Computed values

Task: estimate the PBEsol result for a 5-atom Pd cluster on TiN(111), with a full layer of O in the places of the next N (unreacted with the surface) (remark: the same calculation in r2SCAN+rVV10 missed its lab check; an idealized termination).
Answer: flat-lying to heaped or upright conversion energy -1.26 eV

Q: What does PBEsol give for 3-atom Sn nucleus on an Ag(111) substrate (unreacted adsorbed state) (remark: the same calculation in r2SCAN+rVV10 missed its lab check)?
A: The flat-lying to heaped or upright conversion energy is 1.19 eV.

Q: What does HSE06+D3(BJ)//r2SCAN+rVV10 give for a cluster of 4 Zn atoms on a single layer of 1T-SnS2 (unreacted adsorbed state) (remark: the same calculation in r2SCAN+rVV10 missed its lab check; the flat form isn't level)?
A: The flat-lying to heaped or upright conversion energy is 0.49 eV.

Task: estimate the PBEsol result for an adsorbed ruthenium cluster of 5 atoms on clean GaN(10-10) (unreacted adsorbed state) (remark: the same calculation in r2SCAN+rVV10 missed its lab check; a larger cell may hold a lower, longer shape; the program warned about an electronic state).
Answer: flat-lying to heaped or upright conversion energy 0.53 eV

Q: What does PBEsol give for 6-atom Mg nucleus on a Ru(0001) substrate (unreacted adsorbed state) (remark: the same calculation in r2SCAN+rVV10 missed its lab check)?
A: The flat-lying to heaped or upright conversion energy is 1.09 eV.

Task: estimate the rev-vdW-DF2 result for iridium cluster (3 atoms) on α-phase Al2O3(0001) (fluorinated, 15.3 μ-F per nm²) (unreacted adsorbed state) (remark: the same calculation in r2SCAN+rVV10 missed its lab check).
Answer: flat-lying to heaped or upright conversion energy -0.12 eV

Task: estimate the HSE06+D3(BJ)//r2SCAN+rVV10 result for a 2-atom Mg cluster on Si(111), with one CH3 on each top Si atom (unreacted with the surface) (remark: the same calculation in r2SCAN+rVV10 missed its lab check).
Answer: flat-lying to heaped or upright conversion energy 0.20 eV

Task: estimate the r2SCAN+rVV10 result for a supported Al cluster (5 atoms) on clean TiO2(110) in the rutile structure (unreacted adsorbed state) (remark: this method missed its lab check; an atom lies within the surface; the lowest form lies wholly beneath the top layer; the two forms lie at unlike depths, so it's no preference of shape; depends on the slab's thickness).
Answer: flat-lying to heaped or upright conversion energy 3.53 eV